{"formula": "(0001̄) face of 4H-SiC with one H on each top C atom, after adsorbing 6.1 H atoms per nm²", "case": "reaction 1/2 H2(g) → H(surface), lateral cell area of 0.98 nm²", "xc": "r²SCAN+rVV10", "remark": "this method missed its lab check on metals; a rebuilt layer, which a real surface needn't reach; on the hexagonally stacked one of this polytype's two terraces", "avg. reaction energy, zero to current coverage [eV]": 0.08, "average ΔE of reaction over the coverage range from 4.1 per nm² to the present coverage [eV]": -0.44}
{"formula": "initially bare In0.5Ga0.5As(110), after adsorbing 2.7 Cl per nm²", "case": "reaction HCl(g) → Cl(surface) + 1/2 H2(g), 1.46 nm² cell", "xc": "RPBE//r²SCAN+rVV10", "remark": "r2SCAN+rVV10 missed its lab check on metals; a rebuilt layer, which a real surface needn't reach; the alloy is an ordered stand-in", "avg. reaction energy, zero to current coverage [eV]": -0.67}
{"formula": "originally bare GaN(101̄0) in which 2.0 N per nm² were replaced by 3 Br apiece", "case": "reaction N(surface) + 3/2 Br2(g) → 3 Br(surface) + 1/2 N2(g), lateral cell area of 0.99 nm²", "xc": "r²SCAN+rVV10", "remark": "not checked against measurements", "avg. reaction energy, zero to current coverage [eV]": -5.14}
{"formula": "initially bare MgO(100) after substitution of 5.7 O/nm² by S", "case": "reaction O(surface) + H2S(g) → S(surface) + H2O(g), lateral cell area of 1.41 nm²", "xc": "HSE06//r²SCAN+rVV10", "remark": "not checked against measurements; a rebuilt layer, which a real surface needn't reach", "avg. reaction energy, zero to current coverage [eV]": 0.59, "average ΔE of reaction over the coverage range from 2.8 per nm² to the present coverage [eV]": 0.97}
{"formula": "bare Ir(100) following chlorine adsorption, 3.4 × 10¹⁴ cm⁻² Cl added", "case": "reaction HCl(g) → Cl(surface) + 1/2 H2(g), lateral cell area of 1.18 nm²", "xc": "RPBE//r²SCAN+rVV10", "remark": "r2SCAN+rVV10 missed its lab check", "avg. reaction energy, zero to current coverage [eV]": -0.69}
{"formula": "AlN(10-10), with one NH2 on each top Al and one H on each top N, after replacing 1.1 NH2 per nm² by Br", "case": "reaction NH2(surface) + HBr(g) → Br(surface) + NH3(g), 0.93 nm² cell", "xc": "HSE06//r²SCAN+rVV10", "remark": "not checked against measurements", "avg. reaction energy, zero to current coverage [eV]": -0.96}
{"formula": "N-covered InP(110) at a coverage of 1.4 N atoms/nm², starting from the clean surface", "case": "reaction N(g) → N(surface), lateral cell area of 1.47 nm²", "xc": "r²SCAN+rVV10", "remark": "this method missed its lab check on metals; a rebuilt layer, which a real surface needn't reach; this coverage is unstable against its neighbours, or a lower structure was missed", "avg. reaction energy, zero to current coverage [eV]": -4.19}
{"formula": "rearranged bare monoclinic ZrO₂(001) after replacement of 0.9 O/nm² with 2 Cl each", "case": "reaction O(surface) + 2 HCl(g) → 2 Cl(surface) + H2O(g), lateral cell area of 1.07 nm²", "xc": "rev-vdW-DF2//r²SCAN+rVV10", "remark": "not checked against measurements", "avg. reaction energy, zero to current coverage [eV]": -2.70}
{"formula": "initially bare α-quartz SiO2(0001), closed by siloxane bridges, after replacing 2.8 O per nm² by S", "case": "reaction O(surface) + 1/2 S2(g) → S(surface) + 1/2 O2(g), lateral cell area of 1.44 nm²", "xc": "rev-vdW-DF2//r²SCAN+rVV10", "remark": "not checked against measurements", "avg. reaction energy, zero to current coverage [eV]": 2.93}
{"formula": "3.3 O atoms nm⁻² on initially bare Si₀.₅Ge₀.₅(100) with p(2×2) buckled dimers", "case": "reaction H2O(g) → O(surface) + H2(g), lateral cell area of 1.23 nm²", "xc": "rev-vdW-DF2//r²SCAN+rVV10", "remark": "r2SCAN+rVV10 missed its lab check on metals; a rebuilt layer, which a real surface needn't reach; one random arrangement of the alloy", "avg. reaction energy, zero to current coverage [eV]": -1.36}
{"formula": "initially bare rutile SnO2(110), after replacing 2.3 O per nm² by 2 F each", "case": "reaction O(surface) + F2(g) → 2 F(surface) + 1/2 O2(g), 1.29 nm² cell", "xc": "HSE06//r²SCAN+rVV10", "remark": "not checked against measurements; sensitive to the slab's thickness", "avg. reaction energy, zero to current coverage [eV]": -5.07}
{"formula": "bare Ru(101̄0) following sulfur adsorption, 17.4 × 10¹⁴ cm⁻² S added", "case": "reaction 1/2 S2(g) → S(surface), lateral cell area of 0.92 nm²", "xc": "rev-vdW-DF2//r²SCAN+rVV10", "remark": "r2SCAN+rVV10 missed its lab check; a rebuilt layer, which a real surface needn't reach; r2SCAN+rVV10's magnetism here may be an artefact", "avg. reaction energy, zero to current coverage [eV]": -1.98, "average ΔE of reaction over the coverage range from 13.1 per nm² to the present coverage [eV]": -0.75}
{"formula": "bare Ag(111) following nitrogen adsorption, 4.6 × 10¹⁴ cm⁻² N added", "case": "reaction N(g) → N(surface), lateral cell area of 0.86 nm²", "xc": "RPBE//r²SCAN+rVV10", "remark": "r2SCAN+rVV10 missed its lab check; a rebuilt layer, which a real surface needn't reach", "avg. reaction energy, zero to current coverage [eV]": -1.91}
{"formula": "bare Mo(211) following sulfur adsorption, 12.4 × 10¹⁴ cm⁻² S added", "case": "reaction 1/2 S2(g) → S(surface), lateral cell area of 0.97 nm²", "xc": "rev-vdW-DF2//r²SCAN+rVV10", "remark": "r2SCAN+rVV10 missed its lab check; a rebuilt layer, which a real surface needn't reach; r2SCAN+rVV10's magnetism here may be an artefact", "avg. reaction energy, zero to current coverage [eV]": -2.83, "average ΔE of reaction over the coverage range from 8.3 per nm² to the present coverage [eV]": -1.83}
{"formula": "bare Pd(100) following chlorine adsorption, 3.3 × 10¹⁴ cm⁻² Cl added", "case": "reaction 1/2 Cl2(g) → Cl(surface), lateral cell area of 1.21 nm²", "xc": "rev-vdW-DF2//r²SCAN+rVV10", "remark": "r2SCAN+rVV10 missed its lab check; its electronic state is in doubt; r2SCAN+rVV10's magnetism here may be an artefact", "avg. reaction energy, zero to current coverage [eV]": -2.06, "average ΔE of reaction over the coverage range from 0.8 per nm² to the present coverage [eV]": -2.05}
{"formula": "initially clean anatase TiO₂(001) after adsorption of 10.9 HBr/nm²", "case": "reaction HBr(g) → HBr(surface, split or whole), lateral cell area of 1.28 nm²", "xc": "r²SCAN+rVV10", "remark": "not checked against measurements; a lower structure may exist; a rebuilt layer, which a real surface needn't reach; the starting surface has a lower form", "avg. reaction energy, zero to current coverage [eV]": -0.95, "average ΔE of reaction over the coverage range from 7.0 per nm² to the present coverage [eV]": -0.35}
{"formula": "bare Rh(100) following fluorine adsorption, 13.9 × 10¹⁴ cm⁻² F added", "case": "reaction HF(g) → F(surface) + 1/2 H2(g), lateral cell area of 1.15 nm²", "xc": "RPBE//r²SCAN+rVV10", "remark": "r2SCAN+rVV10 missed its lab check", "avg. reaction energy, zero to current coverage [eV]": 0.62}
{"formula": "CoSi₂(111) (Si/Co/Si trilayer termination) + 0.9 Br/nm² (adsorbed on the bare surface)", "case": "reaction HBr(g) → Br(surface) + 1/2 H2(g), lateral cell area of 1.10 nm²", "xc": "r²SCAN+rVV10", "remark": "not checked against measurements", "avg. reaction energy, zero to current coverage [eV]": -1.37}
{"formula": "F adsorbed on clean cubic TaN(100), coverage 5.2 nm⁻²", "case": "reaction 1/2 F2(g) → F(surface), lateral cell area of 0.77 nm²", "xc": "rev-vdW-DF2//r²SCAN+rVV10", "remark": "not checked against measurements; r2SCAN+rVV10's magnetism here may be an artefact; the starting surface has a lower form", "avg. reaction energy, zero to current coverage [eV]": -4.53, "average ΔE of reaction over the coverage range from 2.6 per nm² to the present coverage [eV]": -4.48}
{"formula": "germanium (110) surface, fully hydrogen-terminated with one H per top Ge atom, after adsorbing 1.5 H per nm²", "case": "reaction 1/2 H2(g) → H(surface), lateral cell area of 1.36 nm²", "xc": "HSE06//r²SCAN+rVV10", "remark": "r2SCAN+rVV10 missed its lab check on metals; a rebuilt layer, which a real surface needn't reach", "avg. reaction energy, zero to current coverage [eV]": 0.30}
{"formula": "SrO-terminated tetragonal SrTiO₃(001), initially clean, with 2.5 HBr nm⁻² adsorbed", "case": "reaction HBr(g) → HBr(surface, split or whole), lateral cell area of 1.21 nm²", "xc": "r²SCAN+rVV10", "remark": "not checked against measurements", "avg. reaction energy, zero to current coverage [eV]": -2.58, "average ΔE of reaction over the coverage range from 0.8 per nm² to the present coverage [eV]": -2.44}
{"formula": "F-substituted α-Al₂O₃(11̄02) (initially bare, 6.6 O replaced per nm², 2 F per replaced O)", "case": "reaction O(surface) + 2 HF(g) → 2 F(surface) + H2O(g), lateral cell area of 1.22 nm²", "xc": "HSE06//r²SCAN+rVV10", "remark": "not checked against measurements; a rebuilt layer, which a real surface needn't reach", "avg. reaction energy, zero to current coverage [eV]": -2.01, "average ΔE of reaction over the coverage range from 4.1 per nm² to the present coverage [eV]": -1.88}
{"formula": "bare W(110) following sulfur adsorption, 7.1 × 10¹⁴ cm⁻² S added", "case": "reaction 1/2 S2(g) → S(surface), lateral cell area of 0.85 nm²", "xc": "r²SCAN+rVV10", "remark": "this method missed its lab check", "avg. reaction energy, zero to current coverage [eV]": -3.90, "average ΔE of reaction over the coverage range from 4.7 per nm² to the present coverage [eV]": -3.56}
{"formula": "initially bare GaAs(110), after adsorbing 5.9 Br per nm²", "case": "reaction 1/2 Br2(g) → Br(surface), 1.35 nm² cell", "xc": "r²SCAN+rVV10", "remark": "this method missed its lab check on metals; a rebuilt layer, which a real surface needn't reach", "avg. reaction energy, zero to current coverage [eV]": -1.73, "average ΔE of reaction over the coverage range from 4.4 per nm² to the present coverage [eV]": -1.86}